Computed values

compound; functional; calculated ε(lowest unoccupied) − ε(highest occupied) [eV]
chalcopyrite CuGaTe2; LDA; 0.161